DFT results

Within TASK, the H-decorated V_O near the interface between amorphous HfO2 and monolayer WS2 (1.1 Å deep in a-HfO2, measured from interface 1) (remark: one site in one model; one charge is only metastable; the passivant doesn't stay bonded at the defect; includes a wider rearrangement of the stack; the same calculation in HSE06 missed its lab check) is found to have a thermodynamic charge transition level ε(+3/+2) relative to the valence band maximum of monolayer WS2 of 4.09 eV and a thermodynamic charge transition level ε(+3/+1) relative to the valence band maximum of monolayer WS2 of 1.89 eV.